DFT results

| formula | space group | theory | result |
|---|---|---|---|
| Fe3V2O8 | P-1 | r²SCAN+U | computed E_gap 0.37 eV |
| LaRhGe | Pnma | r2SCAN | ρ_calc 8.41 g cm⁻³; E_coh 5.36 eV/atom; density of states at the Fermi energy 0.518 per eV per atom |
| MgFe6Ge4 | R-3m | PBE | max. atomic moment 1.96 Bohr magnetons; saturation magnetic polarisation Js 0.00 T; spin polarization ratio at the Fermi energy (absolute value) 0.0 %; energy by which FM order is favored over the best competing order -34 meV per magnetic atom |
| LiLa2TaO6 | C2/m | r2SCAN | ΔHf -3.38 eV/atom |